DFT results

Hf3Sb4 (I4/mmm) by DFT (PBEsol) → density of states within about 0.2 eV of the Fermi level 0.523 states/eV per atom
VSnSe2Te2 (P2/m) by rVV10 (remark: not the ground state) → mean distance from the V site to its 6 nearest neighbours 2.610 Å
CaS2C2O6Br6 (R-3) by r²SCAN+D3(BJ) (remark: doubtful) → hole mass (harmonic mean over directions) 1.904 m_e
ordered Mg0.25Cd0.25Hg0.5Se (R3m), R3m-type order, 40% pairs of dissimilar atoms by N12 (remark: doubtful: it includes the strain energy of another functional's geometry) → energy relative to the R3m order with 20% unlike pairs 0.537 meV/atom
Pt6Pd5Si (Cmmm) by PET-OMat-S (machine-learned potential) → lowest optical phonon at the zone centre (negative if imaginary) 65.56 cm⁻¹
TaTcIrAl (P4/nmm) by PBEsol+DMFT → calculated band gap 0.00 eV
ordered In0.5Sc0.5N (P-3m1) by DFT (LDA) (remark: doubtful) → hole mass (harmonic mean over directions) 0.260 m_e
Sb5Se2 (I4/mmm) by optPBE-vdW → formation energy 0.13 eV/atom